Cu2Ta4O11 (C2/c), temperature: 300 by Boltzmann equation in r2SCAN+U -> mean phonon thermal conductivity κph at 300 K calculated using r2SCAN with a Hubbard U correction 2.14 W/mK, κ_lat along the lowest-conductivity axis (T = 300 K, BTE, r²SCAN+U) 1.64 W/mK, lattice thermal conductivity anisotropy κ_max/κ_min at 300 K (r2SCAN+U, BTE) 1.79, mean fractional phonon linewidth ⟨Γ/ω⟩ at T = 300 K from r²SCAN+U 3.5 %, proportion of κ_lat due to intermode phonon tunnelling at 300 K (Boltzmann transport, r²SCAN+U) 30.56 %